[RPA@PBEsol] NaTiSe2 (I-4m2) (remark: doubtful: it includes the strain energy of another functional's geometry): formation energy = -1.07 eV/atom